DFT results

formula	space group	functional	remark	result
NiCuGa₂	Pnma	r2SCAN	-	plasma frequency ωp 5.47 eV; RMS Fermi velocity 7.64 ×10⁵ m/s; product of electrical resistivity ρ and carrier mean free path λ 13.6 ×10⁻¹⁶ Ω m²; lowest free-carrier plasma energy 4.28 eV; ωp,max 7.29 eV; product of resistivity and electron mean free path along the most favourable axis 8.69 ×10⁻¹⁶ Ω m²
hambergite (Be₂(BO₃)(OH))	-	HSE06	-	calculated min. direct gap 7.78 eV; calculated energy gap including spin-orbit interaction 7.78 eV
InPuO₄	Cmmm	r2SCAN+U	-	indium electric field gradient (Vzz) 7.90 ×10²¹ V/m²; electric field gradient asymmetry η at the indium nucleus 0.29; abs(CQ) for In 147 MHz; highest NQR transition frequency for In 24.4 MHz
RhPdZnGa	F-43m	r2SCAN	-	volume-normalised absorption cross-section of a small spherical particle in water over 400–700 nm 22 μm²/μm³; volume-normalised absorption cross-section of a small spherical particle in water over 700–1350 nm 8.0 μm²/μm³
Li2HgSnSe4	I-42m	r2SCAN+rVV10	-	ΔHf -0.79 eV/atom
La₃ZnAl₃Ge₂	P6̄2m	r2SCAN	-	color coordinate L* 81; a* (CIELAB colour) -1; b* value -1; C*ab 1
Ba2Zn2Bi3	Cmcm	r2SCAN+rVV10	metallic, and in good metals electrons carry most of the heat	B/G 2.25; longitudinal elastic wave velocity (vl) 2.74 km/s; transverse speed of sound 1.45 km/s; mean sound speed 1.62 km/s; Debye temperature θD 153 K; minimum lattice thermal conductivity κ_min 0.32 W/(m K)
MnSn2	I4/mcm	r2SCAN	-	volume-normalised absorption cross-section of a small spherical particle in water over 400–700 nm 11 μm²/μm³; volume-normalised absorption cross-section of a small spherical particle in water over 700–1350 nm 2.9 μm²/μm³